DFT results

- Sc2Se3 in R-3c: r2SCAN lowest ω$_{opt}$(Γ) (< 0 if imaginary) 84.84 cm^-1, direction-averaged lattice contribution to the thermal conductivity at 300 K 4.945 W/(m K), κ$_L$ (⊥ c, 300 K) 4.206 W/(m K), lattice contribution to the c-axis thermal conductivity at 300 K 6.425 W/(m K), lattice thermal conductivity (κ$_{xx}$ + κ$_{yy}$ + κ$_{zz}$)/3 at 300 K with one isotope per element 5.029 W/(m K)
- MgRhCu$_2$ in No. 119, lattice parameters set to MgAgCu$_2$ values: PBEsol+DMFT largest long-lived d-shell local moment in the paramagnetic state 0.106 μB, maximum short-time (τ = 0) d-shell moment 1.041 μB, m*/m$_{band}$ 1.139
- YCu$_4$Zn$_2$ in No. 139, (001) biaxial strain, ε$_∥$ = +2.25%, ε$_⊥$ = 0: HSE06 density of states N(E) averaged over approximately E$_F$ ± 0.2 eV 0.403 states/eV per atom, strain energy per atom 10.56 meV per atom, ⟨σ$_∥$⟩ (tension positive) 4.599 GPa
- KInS in No. 11: r2SCAN lowest ω$_{opt}$(Γ) (< 0 if imaginary) 51.88 cm^-1
- In$_2$BiS in No. 166: HSE06 (remark: doubtful: it relaxed to a cell whose proportions differ from the given one's by over 8%) C$_{13}$ 49.04 GPa, C$_{33}$ 61.12 GPa, C$_{44}$ 21.67 GPa, Poisson's ratio (Hill) 0.400, longitudinal wave speed c$_L$ in a polycrystal 3.050 km s⁻¹, polycrystalline shear wave velocity 1.245 km s⁻¹
- Ni$_3$Sb in No. 221: PBEsol density of states N(E) averaged over approximately E$_F$ ± 0.4 eV 0.778 states/eV per atom, max. Γ phonon freq. (computed cell) 254.3 cm^-1
- CuAlTe2 in I-42d: PBEsol formation energy per atom -0.29 eV/atom
- L1₂-ordered Pd$_3$Ag, -2.25% (001) biaxial strain: HSE06 mean atomic volume 15.3 Å³ per atom
- BePbGe$_2$P$_4$ in No. 82: HSE06 (remark: without LO-TO splitting) top zone-centre optical mode 456 cm^-1
- Zn$_4$SeS$_2$Te in No. 8, +2.4% uniaxial deformation along [100]: HSE06 maximum first-shell Se–neighbour separation r$_{max}$ 2.544 Å, average transverse strain -0.705 %
- AgY$_2$AsTe$_2$ in No. 119, lattice parameters set to AgIn$_2$AsTe$_2$ values: PBEsol theoretical smallest direct gap 1.189 eV
- ordered Ga$_{0.5}$Al$_{0.5}$N in No. 123, under 3 GPa pressure: r2SCAN mean atomic volume 8.8 Å³ per atom
- Y$_{10}$CuAu in No. 139, lattice parameters set to La$_{10}$CuAu values: r2SCAN density of states N(E) averaged over approximately E$_F$ ± 0.4 eV 1.546 states/eV per atom
- Ta$_4$Zr$_2$C$_3$ in No. 157: TM theoretical energy gap 0.00 eV
- YPtAuAg in No. 22: r2SCAN density of states N(E) averaged over approximately E$_F$ ± 0.4 eV 0.426 states/eV per atom, max. Γ phonon freq. (computed cell) 199.5 cm^-1
- Rb3Cr3Se5S in Cm: HSE06 average bond length from Se to its 3 closest atoms 2.585 Å, average bond length from S to its 3 closest atoms 2.480 Å